{"compound": "GeC3O8", "space_group": "C2", "system": "+2% uniaxial strain along [100]", "method": "mBJ", "direction-averaged hole mass mh (harmonic mean) [m_e]": 2.696}
{"compound": "β-Lu2Si2O7", "method": "PBE", "direction-averaged hole mass mh (harmonic mean) [m_e]": 2.748}
{"compound": "Sr2HfZrO6", "space_group": "P4/mmm", "system": "in the unit cell of Sr2HfTiO6", "method": "PBE", "remark": "doubtful", "direction-averaged hole mass mh (harmonic mean) [m_e]": 1.191}
{"compound": "AlN", "space_group": "P63/mmc", "system": "+0.75% uniaxial strain parallel to [11-20]", "method": "PBEsol", "direction-averaged hole mass mh (harmonic mean) [m_e]": 0.679, "strain-induced change in total energy [meV atom⁻¹]": 0.770, "uniaxial stress (tension positive) [GPa]": 3.963}
{"compound": "TlMnF3", "space_group": "Pm-3m", "system": "+0.75% uniaxial strain parallel to [001]", "method": "PBE", "remark": "doubtful", "direction-averaged hole mass mh (harmonic mean) [m_e]": 3.382}
{"compound": "PbFe2SnO6", "space_group": "R3", "method": "PBE", "direction-averaged hole mass mh (harmonic mean) [m_e]": 1.740, "largest atomic spin magnetic moment [μ_B]": 3.748}
{"compound": "ordered Ge0.2Si0.8", "space_group": "R3m", "system": "+0.75% (0001) biaxial strain", "method": "GFN1-xTB (tight binding)", "direction-averaged hole mass mh (harmonic mean) [m_e]": 0.288, "strain-induced change in total energy [meV atom⁻¹]": 1.359, "average in-plane stress (σxx + σyy)/2 (tensile > 0) [GPa]": 1.274}
{"compound": "Li2NbPO6", "space_group": "R3", "method": "PBE", "remark": "doubtful", "direction-averaged hole mass mh (harmonic mean) [m_e]": 3.056}
{"compound": "HfSnSSe3", "space_group": "P3m1", "method": "r²SCAN+D3(BJ)", "direction-averaged hole mass mh (harmonic mean) [m_e]": 0.297}
{"compound": "Hf2N2O", "space_group": "C2/c", "system": "-3% equibiaxial strain in (001), other strain components zero", "method": "PBEsol", "remark": "doubtful", "direction-averaged hole mass mh (harmonic mean) [m_e]": 0.647}
{"compound": "GeSi2N4", "space_group": "Pm", "system": "+3% biaxial strain in the (001) plane, other dimensions held", "method": "PBEsol", "direction-averaged hole mass mh (harmonic mean) [m_e]": 1.105, "strain-induced change in total energy [meV atom⁻¹]": 30.47, "average in-plane stress (σxx + σyy)/2 (tensile > 0) [GPa]": 14.07}
{"compound": "YIn4N5", "space_group": "I4/m", "system": "+1.5% (001) biaxial strain", "method": "LDA", "direction-averaged hole mass mh (harmonic mean) [m_e]": 0.544}
{"compound": "Ba2ZrTiO6", "space_group": "Pmm2", "system": "+0.75% uniaxial strain along [001]", "method": "LAK", "remark": "doubtful", "direction-averaged hole mass mh (harmonic mean) [m_e]": 1.384}
{"compound": "rutile MgF2", "system": "+1.6% uniaxial strain parallel to [110]", "method": "PBE", "direction-averaged hole mass mh (harmonic mean) [m_e]": 3.115, "strain-induced change in total energy [meV atom⁻¹]": 1.235, "uniaxial stress (tension positive) [GPa]": 2.681}
{"compound": "AsNbO4", "space_group": "Pna21", "system": "[001] axis strained by +2.4%, remaining dimensions unchanged", "method": "GLLB-SC", "direction-averaged hole mass mh (harmonic mean) [m_e]": 4.451}
{"compound": "BaPbTi2O6", "space_group": "Pmm2", "system": "-1.5% biaxial strain in the (100) plane", "method": "AM05", "remark": "doubtful: it relaxed to a cell whose proportions differ from the given one's by over 8%", "direction-averaged hole mass mh (harmonic mean) [m_e]": 1.214, "strain-induced change in total energy [meV atom⁻¹]": 3.629, "average in-plane stress (σxx + σyy)/2 (tensile > 0) [GPa]": -2.895}
{"compound": "LiScSe2", "space_group": "Pna21", "system": "on the lattice of LiInSe2", "method": "r2SCAN", "remark": "doubtful", "direction-averaged hole mass mh (harmonic mean) [m_e]": 2.367}
{"compound": "ordered Mg0.5Zn0.5Se", "space_group": "Cm", "system": "-0.8% (100) biaxial strain", "method": "LAK", "direction-averaged hole mass mh (harmonic mean) [m_e]": 0.503}
{"compound": "Sr2SBr2", "space_group": "Ibam", "method": "PBE", "remark": "doubtful", "direction-averaged hole mass mh (harmonic mean) [m_e]": 2.250}
{"compound": "ZrGeO4", "space_group": "Cmmm", "method": "rSCAN", "direction-averaged hole mass mh (harmonic mean) [m_e]": 1.711}
{"compound": "AlAsO4", "space_group": "P3121", "system": "in the unit cell of AlPO4", "method": "LDA", "remark": "doubtful", "direction-averaged hole mass mh (harmonic mean) [m_e]": 3.862}
{"compound": "As3SbSeTe5", "space_group": "Cm", "method": "PBE", "remark": "doubtful: the gap is so narrow that the bands may be inverted", "direction-averaged hole mass mh (harmonic mean) [m_e]": 0.352}
{"compound": "CsInCl2", "space_group": "Cmcm", "system": "in the unit cell of CsNaCl2", "method": "LDA", "direction-averaged hole mass mh (harmonic mean) [m_e]": 0.607}
{"compound": "AuGaF4", "space_group": "Cmmm", "method": "r²SCAN+D3(BJ)-ATM", "remark": "doubtful", "direction-averaged hole mass mh (harmonic mean) [m_e]": 1.848}
{"compound": "InGaAlP3", "space_group": "Imm2", "method": "PBEsol", "direction-averaged hole mass mh (harmonic mean) [m_e]": 0.232, "Hill-averaged shear modulus GH [GPa]": 42.17, "Young's modulus (Voigt–Reuss–Hill average) [GPa]": 107.4, "ν_VRH": 0.273, "estimated Vickers hardness (empirical correlation) [GPa]": 6.367}
{"compound": "YSc3In2N6", "space_group": "Cm", "system": "-2.25% uniaxial strain parallel to [100]", "method": "PBE", "remark": "doubtful", "direction-averaged hole mass mh (harmonic mean) [m_e]": 0.695}
{"compound": "SnPbO2", "space_group": "Cmc21", "system": "at 1 gigapascals", "method": "rev-vdW-DF2", "direction-averaged hole mass mh (harmonic mean) [m_e]": 1.491}
{"compound": "CaSnO2", "space_group": "P4mm", "method": "PBE+D3(BJ)", "direction-averaged hole mass mh (harmonic mean) [m_e]": 0.989}
{"compound": "CdAl2O4", "space_group": "Imma", "method": "PBEsol", "direction-averaged hole mass mh (harmonic mean) [m_e]": 1.134, "Hill-averaged shear modulus GH [GPa]": 83.42, "Young's modulus (Voigt–Reuss–Hill average) [GPa]": 218.3, "E − E(Cmcm) [meV atom⁻¹]": 103.0, "ν_VRH": 0.309}
{"compound": "Li2Sr2Mg2O5", "space_group": "P-3m1", "method": "PBE", "remark": "doubtful", "direction-averaged hole mass mh (harmonic mean) [m_e]": 0.996}
{"compound": "WMoSeSTe2", "space_group": "P3m1", "system": "+1.6% uniaxial strain parallel to [11-20]", "method": "rev-vdW-DF2", "direction-averaged hole mass mh (harmonic mean) [m_e]": 1.024, "strain-induced change in total energy [meV atom⁻¹]": 2.509, "uniaxial stress (tension positive) [GPa]": 2.324}
{"compound": "PbSnSSe", "space_group": "Amm2", "system": "[100] axis strained by +1.6%, remaining dimensions unchanged", "method": "vdW-DF-C09", "direction-averaged hole mass mh (harmonic mean) [m_e]": 0.133, "strain-induced change in total energy [meV atom⁻¹]": 1.824, "uniaxial stress (tension positive) [GPa]": 1.354}